DFT results

Q: What does PBE0-D3(BJ)//ωB97X-D3(BJ) give for the gas-phase dissociative electron attachment e⁻ + c-C4F7 → c-C4F6⁻ + F (parent molecule: heptafluorocyclobutyl radical) (remark: not checked against measurements)?
A: The thermochemical threshold Eth(0 K) is 1.70 eV.